First-principles data

| Compound | Symmetry | Case | Functional | Remark | Result |
|---|---|---|---|---|---|
| CdCaCs2I6 | - | (10-10)-oriented slab, thickness ≈ 7 Å, Br substituted for the outermost I | rev-vdW-DF2 | - | computed band gap 2.8 eV |
| URh2Ge2 | P4/nmm | (100) surface, 6.2 Å film | DFT-PBEsol | not the ground state; doubtful: the cell's symmetry or starting geometry may have kept it from a lower structure | surface energy per unit area 1.7 J/m² |